Calculated properties

revPBE run on trigonal Ta2VC3(10-10) surface [P-3m1, no. 164], 8.1 Å film (remark: doubtful: it includes the strain energy of another functional's geometry) finished: surface formation energy = 3.2 J m-2
PBEsol run on orthorhombic indium monobromide(010) surface [Cmcm, no. 63], 6.0 Å film finished: surface formation energy = 0.1 J m-2
PBE run on cubic PdRu3(111) surface [Pm-3m, no. 221], 17.5 Å film (remark: doubtful: it includes the strain energy of another functional's geometry) finished: surface formation energy = 2.0 J m-2
PBE+D3(BJ) run on alpha-quartz silicon dioxide(0001) surface [P3221, no. 154], 10.9 Å film (remark: doubtful: it includes the strain energy of another functional's geometry) finished: surface formation energy = 2.4 J m-2; vs experiment: SiO2 (quartz, P3121): mean surface energy 0.78 J/m² (powder)
r2SCAN run on rhombohedral yttrium monoaluminate(11-20) surface [R-3c, no. 167], 5.3 Å film finished: surface formation energy = 1.4 J m-2
r2SCAN run on orthorhombic Fe3CoB2(110) surface [Fmm2, no. 42], 3.6 Å film (remark: doubtful: it includes the strain energy of another functional's geometry) finished: surface formation energy = 2.6 J m-2
PBEsol run on rhombohedral AgLiCl2(10-10) surface [R-3m, no. 166], 6.4 Å film finished: surface formation energy = 0.3 J m-2
BLYP run on monoclinic cobalt monogermanide(110) surface, 10.6 Å film (remark: doubtful: it includes the strain energy of another functional's geometry) finished: surface formation energy = 0.9 J m-2
PBE run on cubic BaPtAs(001) surface [P213, no. 198], 6.8 Å film finished: surface formation energy = 0.6 J m-2
EAM (force field) run on orthorhombic TiTa(100) surface [Cmmm, no. 65], 6.5 Å film finished: surface formation energy = 1.9 J m-2
PBE run on zinc-blende GaN [F-43m], (110) surface, 8.0 Å film (remark: doubtful: it includes the strain energy of another functional's geometry) finished: surface formation energy = 1.9 J m-2
PET-OMat-S (machine-learned potential) run on L21 LuCu2In(110) surface, 7.0 Å film finished: surface formation energy = 1.2 J m-2
optB88-vdW run on rhombohedral InAlAsSb(11-20) surface [R3m, no. 160], 6.5 Å film (remark: doubtful: it includes the strain energy of another functional's geometry) finished: surface formation energy = 0.5 J m-2
r2SCAN run on monoclinic CoNiSi4(100) surface [C2/m, no. 12], 18.5 Å film (remark: doubtful: it includes the strain energy of another functional's geometry) finished: surface formation energy = 1.5 J m-2
WC run on hexagonal PtAu(11-20) surface [P-6m2, no. 187], 9.7 Å film (remark: doubtful: it includes the strain energy of another functional's geometry) finished: surface formation energy = 1.7 J m-2
PBE run on IrRh5 [C2/m], (100) surface, 13.3 Å film finished: surface formation energy = 2.0 J m-2